DFT results

We ran DFT (r2SCAN) on Zr6ZnSb2 (P-62m) (at 1 GPa) and found that its N(E) within ~0.2 eV of EF is 0.534 states/eV per atom. When ordered NbSn1.5Ge0.5 (Fdd2, no. 43) is calculated with hybrid DFT (HSE06), the calculated energy band gap is 0.00 eV. When ordered Cd0.8Zn0.2S (R3m, no. 160) (biaxially strained by +1.6% in the (0001) plane) is calculated with vdW-DF2, the hole effective mass (harmonic mean over directions) is 0.320 m_e. We ran r2SCAN+D3(BJ) on C4H6O (C2/c) and found that its E_form is -0.22 eV atom⁻¹. We ran PET-OMat-S (machine-learned potential) on TiWMoCo5 (Amm2, no. 38) (remark: without LO-TO splitting) and found that its highest-frequency Γ mode without LO–TO splitting is 276 cm^-1. When C20H18F2N2O4 (P-1, no. 2) (at 1 GPa) is calculated with HSE06+D3(BJ) (remark: doubtful: the cell isn't fully relaxed), the calculated lowest direct bandgap is 2.250 eV. We ran SCAN on ZrSnPtS6 (P3m1) and found that its calculated lowest direct bandgap is 1.495 eV. When Sr2Mg3GaSn4 (P-4m2) is calculated with PET-MAD-S 1.6 (machine-learned potential), the elastic stiffness coefficient c11 is 46.16 GPa, the elastic stiffness coefficient c12 is 40.47 GPa, the elastic stiffness coefficient c13 is 30.09 GPa, the elastic stiffness coefficient c33 is 67.47 GPa and the elastic stiffness coefficient c44 is -0.30 GPa. We ran rev-vdW-DF2 on ordered MoSe0.25Te1.75 (P3m1, no. 156) (biaxially strained by -2.4% in the (0001) plane) and found that its E(ε) − E(0) is 15.01 meV atom⁻¹ and its ⟨σ∥⟩ (tension positive) is -4.090 GPa. When Ti2Mo5Co (Pmmm, no. 47) is calculated with PET-OMat-S (machine-learned potential), the lowest ω_opt(Γ) (< 0 if imaginary) is 109.7 cm^-1. When InFeTa2O8 (Cm, no. 8) is calculated with DFT-PBEsol, the maximum local spin moment is 3.988 μB. When triclinic niobium trisulfide (biaxially strained by +1.6% in the (001) plane) is calculated with HSE06+D3, the volume is 19.5 Å^3/atom. We ran HSE06+D3 on indium selenoiodide (P3m1, no. 156) and found that its calculated energy band gap is 2.31 eV. When ZnMnO2F2 (Cmmm, no. 65) is calculated with r2SCAN+rVV10, the total magnetic moment per atom is 0.50 μB per atom. When PbAu2SiSe4 (I222, no. 23) is calculated with hybrid DFT (HSE06), the calculated energy band gap is 2.18 eV. We ran rev-vdW-DF2 on Zr3S2Se2Te2 (P3m1) (P3m1 order with 26% unlike pairs) (remark: doubtful: a label or description may not fit the structure that was computed) and found that its calculated energy band gap is 0.00 eV. We ran r2SCAN+D3(BJ) on LaFAt2 (R3m, no. 160) and found that its bulk modulus B0 is 27 GPa. When BaPbAs (P21/m, no. 11) is calculated with DFT (LDA), the calculated energy band gap is 0.00 eV. When V3MoC4 (I4/mmm, no. 139) is calculated with DFT (r2SCAN), the volumetric mass density is 6.620 g/cm^3, the average nearest-neighbour interatomic distance is 2.089 Å, the a-axis length is 4.211 Å and the lattice constant c is 16.80 Å. We ran TASK on ordered MgMnS1.5Se0.5 (Cm, no. 8) (under uniaxial strain of +3% in the [001] direction) and found that its maximum local spin moment is 4.514 μB. We ran r2SCAN0 on LaCuF6 (R-3m, no. 166) and found that its calculated energy band gap is 4.51 eV. When TaV7 (I4/mmm, no. 139) (shear strain of +4.5% between the [001] and [100] directions) is calculated with hybrid DFT (HSE06), the calculated energy band gap is 0.00 eV. When La2Pd4Al3Si (P-4m2) (+2.4% biaxial strain in the (100) plane) is calculated with rMS-RPBEl, the volume is 19.8 Å^3/atom. We ran hybrid DFT (HSE06) on Rb3NbO4 (I-42m, no. 121) and found that its a-axis length is 5.948 Å, its lattice constant c is 11.13 Å, its volumetric mass density is 3.486 g/cm^3, its average nearest-neighbour interatomic distance is 2.212 Å, its shortest Rb–X distance (X in the first shell) is 2.780 Å and its maximum first-shell bond length around rubidium is 2.894 Å.